Calculated properties

PBEsol ΔSCF on r²SCAN+rVV10 geometries predicts that an N atom (in C6H18HfN3; bonded to 2 C and Hf; one of 2 alike) of the adsorbed product of the step O-Hf(NEtMe)3* + NH3 → O-Hf(NH2)(NEtMe)2* + HNEtMe (earlier: Hf(NEtMe)4 binds at O-H and loses NEtMe as HNEtMe) on hydroxylated α-cristobalite SiO₂(101) (single silanols, 4.9 OH/nm²) (adsorption density 0.61 nm⁻²) (remark: its lab check passed, but had no case like this; the product may have lower forms) has a N 1s binding energy (referenced to the vacuum level of the adsorbate-free surface, calibrated to one measured line) of 403.03 eV.
HSE06 ΔSCF on r²SCAN+rVV10 geometries predicts that a surface N atom (bonded to H and 2 Si; 0.3 Å below the adsorbate-free surface's top heavy atom) beside reacted PH3 (split into PH2 (on Si) and H (on N)) on pristine β-Si₃N₄(0001) (adsorption density 0.67 nm⁻²) (remark: its lab check passed, but had no case like this; the surface is metastable, as it has a lower form; other products may be lower) has a N 1s binding energy (referenced to the vacuum level of the adsorbate-free surface, calibrated to one measured line) of 404.13 eV and a N 1s binding energy shift relative to the substrate peak of 1.47 eV.
r²SCAN ΔSCF on r²SCAN+rVV10 geometries gives an N atom (in C6H15HfN2; bonded to 2 C and Hf, and to Hf of the surface; N-C 1.46 to 1.49 Å, N-Hf 2.15 Å, N-surface Hf 2.27 Å) of the adsorbed product of the step O-Hf(NEtMe)3* → O-Hf(NEtMe)(NMeCHMe)* + HNEtMe (earlier: Hf(NEtMe)4 binds at O-H and loses NEtMe as HNEtMe) on monoclinic HfO₂(1̄11) hydroxylated to 2.3 bridged and 2.3 terminal OH groups/nm² (adsorption density 0.76 nm⁻²) (remark: its lab check passed, but had no case like this; the product may have lower forms) a N 1s binding energy (referenced to the vacuum level of the adsorbate-free surface, calibrated to one measured line) of 402.72 eV.
PBEsol ΔSCF on r²SCAN+rVV10 geometries predicts that an N atom (in C8H25N4Ti, which has no bond to the surface; bonded to 2 C and Ti; one of 3 alike) of reacted Ti(NMe2)4 (turned into C8H25N4Ti (with H from the slab, with no bond to the surface)) on (0001) surface of ruthenium with every fcc hollow occupied by one hydrogen atom (adsorption density 0.99 nm⁻²) (remark: its lab check passed, but had no case like this; other products may be lower; the hole is probably overscreened in this small cell; a charge-transfer final state, so the main line may lie higher) has a N 1s binding energy (referenced to the Fermi level, calibrated to one measured line) of 399.15 eV.